DFT results

HfNiAs (hafnium nickel arsenide) [Pnma] by r2SCAN → density 11.57 g/cm³, energy above competing phases -7 meV/atom, cohesive energy 5.47 eV/atom, states at Fermi level 0.44 per eV per atom
CsKFe2S4 (cesium potassium iron sulfide) [P2/c] by r2SCAN → density 3.11 g/cm³, energy above competing phases 4 meV/atom, cohesive energy 3.90 eV/atom
Mn4NNa4P3 [Cmcm] by r2SCAN → density 3.26 g/cm³, cohesive energy 3.28 eV/atom
Cs2KGdH6 (cesium potassium gadolinium hydride) [Fm-3m] by PBE → density 3.34 g/cm³, energy above competing phases 83 meV/atom, cohesive energy 2.22 eV/atom
NiSe (nickel selenide) [P4/nmm] by r2SCAN+rVV10 → density 6.43 g/cm³, cohesive energy 4.07 eV/atom, states at Fermi level 0.571 per eV per atom; vs experiment: NiSe (phase not stated): density 7.2 g/cm³ (300 K), cohesive energy 728 kJ/mol (heats of formation)
LiPd2F5 (lithium palladium fluoride) [C2/c] by r2SCAN → density 5.15 g/cm³, cohesive energy 3.50 eV/atom
BrCl4P [R3m] by r2SCAN+D4 → density 2.28 g/cm³, energy above competing phases 23 meV/atom
Ru2VSb [I4/mmm], no spin by r2SCAN → density 10.46 g/cm³, cohesive energy 5.10 eV/atom, states at Fermi level 0.588 per eV per atom